Computed values

| Compound | System | Functional | Remark | Equilibrium defect charge for any Fermi-level position in the band gap of 4H-SiC [e] |
|---|---|---|---|---|
| a Si dangling bond (backed by three C) with B in place of the Si near the interface of nitrided SiO2 on the polar faces of 4H-SiC | 0.7 Å into the 4H-SiC from interface 1, the Si face, (0001), of 4H-SiC against nitrided SiO2 | TASK | one site in one model; shallow levels aren't counted | 0.00 |